Within B2GP-PLYP-D3(BJ)//ωB97X-D3(BJ), dissociative electron attachment to gas-phase ScOCl yielding ScCl⁻ + O (remark: not checked against measurements) is found to have a 0 K thermochemical threshold energy of 6.05 eV.
electron-impact cracking of La(NH₂)₃ gas to La(NH₂)₂⁺ + NH₂ + 2e⁻ was studied in r2SCAN-D4//ωB97X-D3(BJ) (remark: not checked against measurements), where its 0 K thermochemical threshold energy equals 8.64 eV.
the gas-phase dissociative electron attachment e⁻ + AsH(tBu) → As(tBu) + H⁻ was studied in B2GP-PLYP-D3(BJ)//ωB97X-D3(BJ) (remark: not checked against measurements), where its 0 K thermochemical threshold energy equals 2.33 eV.
F⁺ fragment ion production via e⁻ + WSF₂ → WSF + F⁺ + 2e⁻ in the gas phase was studied in ωB97M-V//ωB97X-D3(BJ) (remark: not checked against measurements), where its 0 K thermochemical threshold energy equals 23.55 eV.
Within CCSD(T)//ωB97X-D3(BJ), dissociative electron capture by Bi(SH) in the gas phase to form Bi⁻ and SH (remark: not checked against measurements) is found to have a 0 K thermochemical threshold energy of 1.09 eV.
Within B2GP-PLYP-D3(BJ)//ωB97X-D3(BJ), the gas-phase electron–GeCl₂Br collision process yielding the GeClBr⁺ fragment ion, a neutral Cl atom and 2 free electrons (remark: not checked against measurements) is found to have a 0 K thermochemical threshold energy of 11.78 eV.
Within CCSD(T)//ωB97X-D3(BJ), the gas-phase dissociative ionization e⁻ + SnEt3 → SnEt2 + C2H5⁺ + 2 e⁻ (remark: not checked against measurements) is found to have a 0 K thermochemical threshold energy of 9.63 eV.
the gas-phase dissociative ionization e⁻ + TeH(OSiMe3) → TeH⁺ + OSiMe3 + 2 e⁻ was studied in CCSD(T)//ωB97X-D3(BJ) (remark: not checked against measurements), where its 0 K thermochemical threshold energy equals 11.72 eV.
dissociative electron attachment to gas-phase WSCl₂ yielding WCl₂⁻ + S was studied in r2SCAN-D4//ωB97X-D3(BJ) (remark: not checked against measurements; a ground state's spin is unsure), where its 0 K thermochemical threshold energy equals 4.09 eV.
Within CCSD(T)//ωB97X-D3(BJ), electron-attachment-induced dissociation of gaseous SeI into Se⁻ and a neutral iodine atom (remark: not checked against measurements) is found to have a 0 K thermochemical threshold energy of -0.07 eV.
the gas-phase dissociative electron attachment e⁻ + SnH3(NEt2) → SnH2(NEt2)⁻ + H was studied in B2GP-PLYP-D3(BJ)//ωB97X-D3(BJ) (remark: not checked against measurements), where its 0 K thermochemical threshold energy equals 1.09 eV.
Within B2GP-PLYP-D3(BJ)//ωB97X-D3(BJ), dissociative electron attachment to gas-phase FeH₂(CO)₂ producing FeH₂(CO)⁻ and CO (remark: not checked against measurements; spin-contaminated) is found to have a 0 K thermochemical threshold energy of 0.28 eV.
the gas-phase dissociative ionization e⁻ + Te(OMe)2 → Te(OMe)⁺ + OCH3 + 2 e⁻ was studied in PBE0-D3(BJ)//ωB97X-D3(BJ) (remark: not checked against measurements), where its 0 K thermochemical threshold energy equals 10.49 eV.
the gas-phase dissociative ionization e⁻ + SiMe(NHMe) → Si(NHMe)⁺ + CH3 + 2 e⁻ was studied in CCSD(T)//ωB97X-D3(BJ) (remark: not checked against measurements), where its 0 K thermochemical threshold energy equals 9.72 eV.
Within B2GP-PLYP-D3(BJ)//ωB97X-D3(BJ), the gas-phase ion-pair formation e⁻ + SnMe2I → SnMe2⁺ + I⁻ + e⁻ (remark: not checked against measurements) is found to have a 0 K thermochemical threshold energy of 6.61 eV.
Within r2SCAN-D4//ωB97X-D3(BJ), electron-impact cracking of WO₂(NH₂)₂ gas to WO₂(NH₂)⁺ + NH₂ + 2e⁻ (remark: not checked against measurements) is found to have a 0 K thermochemical threshold energy of 12.83 eV.
Within r2SCAN-D4//ωB97X-D3(BJ), the gas-phase dissociative ionization e⁻ + Mo(MeCp)(CO)2 → Mo(CO)2 + MeCp⁺ + 2 e⁻ (remark: not checked against measurements; a ground state's spin is unsure) is found to have a 0 K thermochemical threshold energy of 12.00 eV.
the gas-phase ion-pair formation e⁻ + AlH3(PMe3) → AlH3⁻ + PMe3⁺ + e⁻ was studied in PBE0-D3(BJ)//ωB97X-D3(BJ) (remark: not checked against measurements), where its 0 K thermochemical threshold energy equals 8.33 eV.
the gas-phase dissociative ionization e⁻ + BMe(NH2)2 → BMe(NH2) + NH2⁺ + 2 e⁻ was studied in r2SCAN-D4//ωB97X-D3(BJ) (remark: not checked against measurements), where its 0 K thermochemical threshold energy equals 16.21 eV.
Within PBE0-D3(BJ)//ωB97X-D3(BJ), the gas-phase ion-pair formation e⁻ + InH(NMe2) → In(NMe2)⁺ + H⁻ + e⁻ (remark: not checked against measurements) is found to have a 0 K thermochemical threshold energy of 7.22 eV.
Within CCSD(T)//ωB97X-D3(BJ), the gas-phase dissociative ionization e⁻ + ZrCl3Br → ZrCl3⁺ + Br + 2 e⁻ (remark: not checked against measurements) is found to have a 0 K thermochemical threshold energy of 12.08 eV.
Within CCSD(T)//ωB97X-D3(BJ), dissociative electron attachment to gas-phase BBrI yielding BBr⁻ + I (remark: not checked against measurements) is found to have a 0 K thermochemical threshold energy of 1.64 eV.
Within PBE0-D3(BJ)//ωB97X-D3(BJ), the gas-phase dissociative electron attachment e⁻ + BH2F → BHF + H⁻ (remark: not checked against measurements) is found to have a 0 K thermochemical threshold energy of 3.69 eV.
Within ωB97M-V//ωB97X-D3(BJ), dissociative electron attachment to gas-phase TiHCl yielding TiCl⁻ + H (remark: not checked against measurements) is found to have a 0 K thermochemical threshold energy of 1.68 eV.
the gas-phase dissociative electron attachment e⁻ + SiHFI2 → SiHFI⁻ + I was studied in r2SCAN-D4//ωB97X-D3(BJ) (remark: not checked against measurements), where its 0 K thermochemical threshold energy equals 0.89 eV.
Within B2GP-PLYP-D3(BJ)//ωB97X-D3(BJ), O⁺ fragment ion production via e⁻ + PO₂ → PO + O⁺ + 2e⁻ in the gas phase (remark: not checked against measurements) is found to have a 0 K thermochemical threshold energy of 18.75 eV.
Within r2SCAN-D4//ωB97X-D3(BJ), the gas-phase ion-pair dissociation e⁻ + NHF₂ → NF₂⁺ + H⁻ + e⁻ (remark: not checked against measurements) is found to have a 0 K thermochemical threshold energy of 13.87 eV.
the gas-phase ion-pair dissociation e⁻ + ZrF₄(C₂H₄) → ZrF₃(C₂H₄)⁺ + F⁻ + e⁻ was studied in r2SCAN-D4//ωB97X-D3(BJ) (remark: not checked against measurements), where its 0 K thermochemical threshold energy equals 9.79 eV.
Within B2GP-PLYP-D3(BJ)//ωB97X-D3(BJ), the gas-phase dissociative electron attachment e⁻ + SH(NEt2) → SH⁻ + NEt2 (remark: not checked against measurements) is found to have a 0 K thermochemical threshold energy of 0.25 eV.
Within PBE0-D3(BJ)//ωB97X-D3(BJ), electron-impact cracking of FeBr(CO) gas to FeBr⁺ + CO + 2e⁻ (remark: not checked against measurements) is found to have a 0 K thermochemical threshold energy of 9.57 eV.
Within r2SCAN-D4//ωB97X-D3(BJ), the gas-phase dissociative electron attachment e⁻ + ZnEt(tBu) → Zn(tBu) + C2H5⁻ (remark: not checked against measurements) is found to have a 0 K thermochemical threshold energy of 2.85 eV.
the gas-phase dissociative ionization e⁻ + RuO2F2 → RuOF2⁺ + O + 2 e⁻ was studied in r2SCAN-D4//ωB97X-D3(BJ) (remark: not checked against measurements; a ground state's spin is unsure), where its 0 K thermochemical threshold energy equals 14.36 eV.